First-principles data

Formula & Symmetry & System & Functional & Remark & Result \\
\hline
single O2 molecule in an interstitial position in low-density (4.75 g/cm³) amorphous InGaZnO4 & - & at a site beside a void where it rests at charge 0 as a triplet O2 molecule, with O bonded to no metal, and O bonded to Zn at 2.45 Å, Fermi level at the conduction band minimum, against O2 gas & DD-PBE0 & a learned potential made the glass; not checked against measurements, and a related check on crystals missed; without dispersion; one site in one model; includes a lasting rearrangement of the glass & formation energy (charge -1) -1.25 eV; formation energy (charge -2) -1.79 eV \\
gas-phase reaction Si(NH2)(NMe2)3 → Si(NH2)(NMe2)2 + NMe2 & - & - & PBE0-D3(BJ) & - & Si-N distance to the leaving ligand in the reactant 1.721 Å; total Wiberg-Mayer bond order to the leaving ligand 0.81; relaxed force constant of the bond that breaks 412 N/m; Bader charge on the leaving ligand in the reactant -0.80 e; electronic dissociation energy to unrelaxed fragments 414 kJ/mol \\
GeSi3 & P-4m2 & La on Si's site, an ordered alloy, on the 2g site with 2 Si + 2 Ge neighbours at a mean 2.38 Å, in the growth that favours it most, with chemical potentials relative to the elements of -2.26 eV for La and 0 eV for Si & r2SCAN with HSE06 band edges & not converged with the cell's size; not checked against measurements & formation energy with Fermi level at valence band top (charge +1) 4.07 eV; formation energy with Fermi level at valence band top (charge 0) 4.45 eV; formation energy with Fermi level at valence band top (charge -1) 5.04 eV; formation energy with Fermi level in mid gap 4.45 eV \\
polar orthorhombic (Pca21) ZrO2 with Ge on 6.25% of the cation sites & - & (111) film at 0% biaxial strain, one quasi-random Zr30Ge2O64 cell, uniform polarization reversal with oxygen crossing the cation planes, through Pbcm & DFT (LDA) & the same calculation in r2SCAN+rVV10 missed its lab check; real films switch at far lower fields & intrinsic coercive field from the path's steepest slope (forward) 16.4 MV/cm; intrinsic coercive field from the path's steepest slope (backward) 17.7 MV/cm \\
fcc iridium & - & V_Ir-mediated Mg_Ir diffusion, path: the lowest for long-range travel & DFT-PBEsol & this method missed its lab check & lowest principal value of the saddle's elastic dipole less the ground state's orientation average (positive if it expands the crystal) -2.8 eV; middle principal value of the saddle's elastic dipole less the ground state's orientation average (positive if it expands the crystal) 5.4 eV; highest principal value of the saddle's elastic dipole less the ground state's orientation average (positive if it expands the crystal) 20.5 eV \\
gas-phase reaction Mg(vinyl)2 → MgH(vinyl) + C2H2 & - & - & transition-state theory on PBE0-D3(BJ) & not checked against measurements & log10 of the high-pressure rate constant in s⁻¹ (200 °C) -8.6; log10 of the high-pressure rate constant in s⁻¹ (300 °C) -4.8; log10 of the high-pressure rate constant in s⁻¹ (400 °C) -2.1 \\
CH3CCH(ads) → CH2CCH(ads) + H(ads) on Si-terminated TaSi2(10-12) & - & - & optB88-vdW//rev-vdW-DF2 & not checked against measurements; the surface itself rearranges & reaction energy (each species adsorbed separately) 0.19 eV \\
gas-phase protolysis CoCp(CO)2 + CH3OH → Co(CH3O)(CO)2 + CpH & - & - & transition-state theory with Eckart tunneling on PW6B95-D3(BJ)//ωB97X-D3(BJ) & the same calculation in ωB97M-V missed its lab check on rates; needs a change of spin, so may be far slower & log10 of the rate constant in cm³ molecule⁻¹ s⁻¹ (100 °C, triplet path, high-pressure limit) -30.2; log10 of the rate constant in cm³ molecule⁻¹ s⁻¹ (200 °C, triplet path, high-pressure limit) -26.6; log10 of the rate constant in cm³ molecule⁻¹ s⁻¹ (300 °C, triplet path, high-pressure limit) -24.2; log10 of the rate constant in cm³ molecule⁻¹ s⁻¹ (400 °C, triplet path, high-pressure limit) -22.5 \\
antipolar orthorhombic (Pbca) ZrO2 with C on 3.12% of the cation sites & - & stress-free, one quasi-random Zr31CO64 cell & HSE06 on r2SCAN+rVV10 geometries & not checked against measurements & highest filled level relative to the polar Pca21 phase's (aligned at the anions) 0.01 eV; lowest empty level relative to the polar Pca21 phase's (aligned at the anions) -0.11 eV \\
Ir2Y5 & C2/c, no. 15 & r2SCAN structure, axes b < c < a & DFT (r2SCAN) & - & mean Fermi velocity 2.11 ×10⁵ m/s \\
amorphous In-Ga-Zn-O (In:Ga:Zn = 1:3:2) & - & O atom (bonded to 3 Ga at 1.84 to 1.88 Å), defect-free, quenched sample 7 & DFT (r2SCAN) & such values missed their lab check; a learned potential made the glass & quadrupole coupling C_Q of ¹⁷O 6.07 MHz; field-gradient asymmetry η 0.21 \\
dissociative ionization of gaseous IrOCl4 into IrOCl3 + Cl⁺ + 2 e⁻ by electron impact & - & - & PBE0-D3(BJ)//ωB97X-D3(BJ) & not checked against measurements & thermochemical threshold energy at 0 K 14.48 eV \\
polar Pca2₁ Hf0.5Zr0.5O2 with cation-site fractions of 3.12% Al and 3.12% Ta & - & stress-free, one quasi-random Hf15Zr15AlTaO64 cell, lowest unconstrained path found for polarization reversal in 32 formula units & DFT-PBEsol & not checked against measurements & switching barrier 40.1 meV per formula unit \\
cubic indium(III) oxide & - & Tc incorporated on the In sublattice, in its lowest form at each charge & hybrid DFT (HSE06) & the supercell may bias an open shell's anisotropy; not checked against measurements & slope of the formation energy with tensile biaxial strain in the (001) plane (charge +1, Fermi level at the valence band top) 55 meV/%; slope of the formation energy with tensile strain under uniaxial stress along [110] (charge +1, Fermi level at the valence band top, minimum over orientations) 12 meV/%; slope of the formation energy with tensile strain under uniaxial stress along [110] (charge +1, Fermi level at the valence band top, maximum over orientations) 25 meV/% \\
amorphous In-Ga-Zn-O (In:Ga:Zn = 1:3:6) & - & In atom (neighbours O at 2.07, 2.14, 2.14, 2.18 and 2.22 Å; nearest metal Zn at 3.04 Å), defect-free, quenched sample 3 & DFT (r2SCAN) & not checked against measurements; a learned potential made the glass & initial-state In 1s binding-energy shift (relative to its element's mean in the defect-free film) 0.23 eV \\
reaction MoOCl3(g) + 3/2 H2(g) → Mo(s) + 1/2 O2(g) + 3 HCl(g), per Mo atom deposited & - & - & RPBE//rev-vdW-DF2 & this method missed its lab check, putting depositions too far uphill & electronic reaction energy 3.01 eV; reaction free energy with each gas at 1 bar (200 °C) 2.50 eV; reaction free energy with each gas at 1 bar (300 °C) 2.39 eV; reaction free energy with each gas at 1 bar (400 °C) 2.29 eV \\
removal of SH from gaseous Sn(SH)3 to leave Sn(SH)2 & - & - & ωB97M-V//ωB97X-D3(BJ) & not checked against measurements & bond dissociation energy at 0 K 1.26 eV \\
aqueous cleavage of the Hf-O bond of Hf(OH)3-OZr(OH)3 (a cluster model of doped or mixed HfO2) by H2O2 (keeping its O-O bond) & - & 3 further explicit waters, etchant at 1 mol/L, an alternative to the lowest path found, a path on which the metal first binds the new group & r2SCAN-D4/SMD//B3LYP-D4 & this method missed its lab check; the metal has fewer neighbors than in many solids, so may react far more easily than its film; the metal may hold too few waters; ωB97M-V's barriers on metals are below measured ones; forms with a further bridge, which can be much lower, were left out & Gibbs energy barrier at 25 °C (largest rise from the reactants or any minimum reached first) 73.0 kJ/mol \\
SiO2/4H-SiC stack with (0001) and (000-1) interfaces (model 4) & - & C atom (bonded to 3 Si at 1.88 Å; 0.0 Å from the defect's centre; 0.4 Å into the amorphous SiO2 from the interface at the Si face (0001) of 4H-SiC) at a C dangling bond (backed by three Si, a C adatom on the hollow site) (charge -1; 0.4 Å into the amorphous SiO2 from the interface at the Si face (0001) of 4H-SiC) in a stack & PBEsol ΔSCF on HSE06 geometries & atoms' shifts narrowly missed their lab check; one small model of the interface; includes this model's interface dipole & core-level C 1s binding-energy shift (relative to the mean line inside the 4H-SiC without the defect) -1.74 eV; initial-state part of the C 1s shift (relative to the mean line inside the 4H-SiC without the defect) -1.23 eV; final-state (screening) part of the C 1s shift (relative to the mean line inside the 4H-SiC without the defect) -0.51 eV \\
zirconium & P6_3/mmc, no. 194 & (0001) intrinsic stacking fault with ...ABABCACA... stacking, under 2% tensile biaxial strain in the plane & RPBE on r2SCAN geometries & not checked against measurements & fault energy 245 mJ/m² \\
m-HfO2 (P21/c) & - & clamped to the polar phase's (111) plane at 0% biaxial strain, in its own lowest orientation & DFT (LDA) & not checked against measurements; the monoclinic phase is strongly distorted & shortest edge of the pseudocubic cell 5.012 Å; middle edge of the pseudocubic cell 5.120 Å; longest edge of the pseudocubic cell 5.333 Å \\
α-AlF3(11-20) & - & reaction Al* + 3 F* + 3 CH4(g) → Al vacancy + Al(CH3)3(g) + 3 HF(g) at a top Al atom (originally bonded to 5 F), 1.39 nm² cell & RPBE//r2SCAN+rVV10 & r2SCAN+rVV10 missed its lab check on which materials etch & overall reaction energy per atom removed 7.84 eV \\
gaseous YF2 & - & name: yttrium difluoride & PBE0-D3(BJ)//ωB97X-D3(BJ) & not checked against measurements & vertical ionization energy 6.62 eV; vertical electron affinity 1.08 eV; adiabatic electron affinity 1.09 eV; anion vertical detachment energy 1.16 eV \\
gaseous Ag(CO) & - & name: carbonylsilver & ωB97X-D3(BJ) & - & Ag-C distance 2.668 Å \\